Calculated properties

Calculations on an In atom (bonded to 6 O; to 5 O without the defect; 3.92 Å from the defect) at an O vacancy (charge +2; the missing O was bonded to 1 In and 3 Zn; nearest metals Zn at 2.0 Å, In at 2.2 Å, Zn at 2.4 Å, Zn at 2.7 Å and Zn at 3.3 Å) in InGaZnO4 in the amorphous state with r²SCAN (remark: not checked against measurements; a learned potential made the glass; includes a lasting rearrangement of the glass; without the cell's charged background, about 0.2 eV higher per unit of positive charge; with the core hole its sign may differ) yield an initial-state contribution to the In 1s binding energy shift from the average over In atoms in the defect-free film of 0.25 eV and an initial-state ΔBE(In 1s) vs. the same atom without the defect of 0.25 eV.